RPBE + harmonic transition-state theory on rescaled r2SCAN geometries and vibrations gives He hopping between interstitial positions in TiSi2 (space group Cmcm) (in the fastest direction, along [001]) (remark: not checked against measurements; the barrier within one plane is at rougher settings; most of the impurity would be trapped at vacancies, so a measured diffusivity would be lower; reaching this path from the most stable site may cost more) a common logarithm of the diffusion constant in m² s⁻¹ at 100 °C of -17.2, a common logarithm of the diffusion constant in m² s⁻¹ at 400 °C of -12.3, a common logarithm of the diffusion constant in m² s⁻¹ at 800 °C of -10.0, an activation energy for diffusion from the Arrhenius slope at 400 °C of 0.83 eV and a base-10 logarithm of the Arrhenius prefactor for diffusion in m²/s at 400 °C of -6.1.

RPBE + harmonic transition-state theory on rescaled r2SCAN geometries and vibrations gives Cl hopping between interstitial positions in RhSi (space group Pnma) (at rest Cl takes a site of Si and pushes that atom out, in the slowest direction, along [100]) (remark: not checked against measurements; the small cell strains the saddle, raising its energy; the barrier for three-dimensional diffusion is at rougher settings; one hop wasn't confirmed by a DFT saddle, so a barrier may be higher; most of the impurity would be trapped at vacancies, so a measured diffusivity would be lower) a common logarithm of the diffusion constant in m² s⁻¹ at 100 °C of -25.8, a common logarithm of the diffusion constant in m² s⁻¹ at 400 °C of -17.2, a common logarithm of the diffusion constant in m² s⁻¹ at 800 °C of -13.3, an activation energy for diffusion from the Arrhenius slope at 400 °C of 1.41 eV and a base-10 logarithm of the Arrhenius prefactor for diffusion in m²/s at 400 °C of -6.6.

r2SCAN + harmonic transition-state theory predicts that B migration by the interstitial mechanism in Ta4N5 (space group I4/m) (in the slowest direction, within the (001) plane) (remark: not checked against measurements; the barrier for three-dimensional diffusion is at rougher settings; one hop wasn't confirmed by a DFT saddle, so a barrier may be higher; a lower path may have been missed; most of the impurity would be trapped at vacancies, so a measured diffusivity would be lower) has a common logarithm of the diffusion constant in m² s⁻¹ at 100 °C of -52.8, a common logarithm of the diffusion constant in m² s⁻¹ at 400 °C of -32.0, a common logarithm of the diffusion constant in m² s⁻¹ at 800 °C of -22.4, an activation energy for diffusion from the Arrhenius slope at 400 °C of 3.44 eV and a base-10 logarithm of the Arrhenius prefactor for diffusion in m²/s at 400 °C of -6.2.

r2SCAN+rVV10 + harmonic transition-state theory on rescaled r2SCAN geometries and vibrations predicts that Cl hopping between interstitial positions in RuO2 (space group P42/mnm) (at rest Cl takes a site of O and pushes that atom out, in the fastest direction, along [001]) (remark: not checked against measurements; run without spin, though r2SCAN would give the crystal moments; one saddle of the network is mostly a move of host atoms, with an assumed prefactor; an unconverged hop may be higher; most of the impurity would be trapped at vacancies, so a measured diffusivity would be lower; reaching this path from the most stable site may cost more) has a common logarithm of the diffusion constant in m² s⁻¹ at 100 °C of -18.6, a common logarithm of the diffusion constant in m² s⁻¹ at 400 °C of -13.4, a common logarithm of the diffusion constant in m² s⁻¹ at 800 °C of -11.0, an activation energy for diffusion from the Arrhenius slope at 400 °C of 0.86 eV and a base-10 logarithm of the Arrhenius prefactor for diffusion in m²/s at 400 °C of -7.0.

RPBE + harmonic transition-state theory on rescaled r2SCAN geometries and vibrations predicts that He migration by the interstitial mechanism in Pt (space group Fm-3m) (remark: not checked against measurements; run without spin, though r2SCAN would give the crystal moments; in at least one functional the barrier is too small to resolve; rough, as the barrier is comparable to kT; most of the impurity would be trapped at vacancies, so a measured diffusivity would be lower) has a common logarithm of the diffusion constant in m² s⁻¹ at 100 °C of -6.8, a common logarithm of the diffusion constant in m² s⁻¹ at 400 °C of -6.9, a common logarithm of the diffusion constant in m² s⁻¹ at 800 °C of -6.9, an activation energy for diffusion from the Arrhenius slope at 400 °C of 0.00 eV and a base-10 logarithm of the Arrhenius prefactor for diffusion in m²/s at 400 °C of -6.9.

RPBE + harmonic transition-state theory on rescaled r2SCAN geometries and vibrations predicts that I migration by the interstitial mechanism in NiSi (space group Pnma) (at rest I takes a site of Si and pushes that atom out, in the fastest direction, along [010]) (remark: not checked against measurements; the lowest interstitial has a host atom off its site, which may take a high barrier to reach; the small cell strains the interstitial, raising its energy; the small cell strains the saddle, raising its energy; one saddle of the network is mostly a move of host atoms, with an assumed prefactor; most of the impurity would be trapped at vacancies, so a measured diffusivity would be lower) has a common logarithm of the diffusion constant in m² s⁻¹ at 100 °C of -32.1, a common logarithm of the diffusion constant in m² s⁻¹ at 400 °C of -20.9, a common logarithm of the diffusion constant in m² s⁻¹ at 800 °C of -15.7, an activation energy for diffusion from the Arrhenius slope at 400 °C of 1.86 eV and a base-10 logarithm of the Arrhenius prefactor for diffusion in m²/s at 400 °C of -6.9.

RPBE + harmonic transition-state theory on rescaled r2SCAN geometries and vibrations predicts that an additional F atom in a-Ta50C25N25 (mean over cells, no tunneling) (remark: not checked against measurements; a site's energy may be too low, if the glass itself settled; a most stable site has a host atom moved to another place, and a lower one may have been missed; an unconverged hop may be higher; the glass itself settled at a site, which makes this unsure; for H in metallic glasses such barriers are mostly above the measured ones; a learned potential made the glass; may be off by several orders of magnitude) has a decadic logarithm of the 25 °C diffusion constant in m²/s of -53.3, a decadic logarithm of the 100 °C diffusion constant in m²/s of -44.0 and a decadic logarithm of the 400 °C diffusion constant in m²/s of -27.5.

RPBE + harmonic transition-state theory on rescaled r2SCAN geometries and vibrations gives O hopping between interstitial positions in Mo2C (space group Pbcn) (in the fastest direction, along [001]) (remark: not checked against measurements; the lowest interstitial has a host atom off its site, which may take a high barrier to reach; in the undisturbed crystal it would dissolve less, bind to vacancies more strongly and perhaps move faster; most of the impurity would be trapped at vacancies, so a measured diffusivity would be lower; reaching this path from the most stable site may cost more) a common logarithm of the diffusion constant in m² s⁻¹ at 100 °C of -17.3, a common logarithm of the diffusion constant in m² s⁻¹ at 400 °C of -12.6, a common logarithm of the diffusion constant in m² s⁻¹ at 800 °C of -10.4, an activation energy for diffusion from the Arrhenius slope at 400 °C of 0.78 eV and a base-10 logarithm of the Arrhenius prefactor for diffusion in m²/s at 400 °C of -6.8.

PBEsol + harmonic transition-state theory on rescaled r2SCAN geometries and vibrations predicts that F hopping between interstitial positions in TiTaN2 (space group I41/amd) (in the slowest direction, nearly isotropic) (remark: not checked against measurements; the real crystal is probably full of vacancies, unlike this ideal one; most of the impurity would be trapped at vacancies, so a measured diffusivity would be lower) has a common logarithm of the diffusion constant in m² s⁻¹ at 100 °C of -18.7, a common logarithm of the diffusion constant in m² s⁻¹ at 400 °C of -13.5, a common logarithm of the diffusion constant in m² s⁻¹ at 800 °C of -11.1, an activation energy for diffusion from the Arrhenius slope at 400 °C of 0.86 eV and a base-10 logarithm of the Arrhenius prefactor for diffusion in m²/s at 400 °C of -7.1.

r2SCAN + harmonic transition-state theory predicts that He hopping between interstitial positions in Pd2Si (space group P-62m) (in the slowest direction, along [001]) (remark: not checked against measurements) has a common logarithm of the diffusion constant in m² s⁻¹ at 100 °C of -33.1, a common logarithm of the diffusion constant in m² s⁻¹ at 400 °C of -20.8, a common logarithm of the diffusion constant in m² s⁻¹ at 800 °C of -15.2, an activation energy for diffusion from the Arrhenius slope at 400 °C of 2.03 eV and a base-10 logarithm of the Arrhenius prefactor for diffusion in m²/s at 400 °C of -5.6.

r2SCAN+rVV10 + harmonic transition-state theory on rescaled r2SCAN geometries and vibrations gives C hopping between interstitial positions in Ru2Al3 (space group I4/mmm) (in the slowest direction, within the (001) plane) (remark: not checked against measurements) a common logarithm of the diffusion constant in m² s⁻¹ at 100 °C of -32.7, a common logarithm of the diffusion constant in m² s⁻¹ at 400 °C of -20.8, a common logarithm of the diffusion constant in m² s⁻¹ at 800 °C of -15.3, an activation energy for diffusion from the Arrhenius slope at 400 °C of 1.98 eV and a base-10 logarithm of the Arrhenius prefactor for diffusion in m²/s at 400 °C of -6.0.

r2SCAN + harmonic transition-state theory gives an additional F atom in a-Ta50Si20N30 (mean over cells, no tunneling) (remark: not checked against measurements; a most stable site has a host atom moved to another place, and a lower one may have been missed; the glass itself settled at a site, which makes this unsure; for H in metallic glasses such barriers are mostly above the measured ones; a learned potential made the glass; may be off by several orders of magnitude) a decadic logarithm of the 25 °C diffusion constant in m²/s of -49.1, a decadic logarithm of the 100 °C diffusion constant in m²/s of -40.6 and a decadic logarithm of the 400 °C diffusion constant in m²/s of -25.6.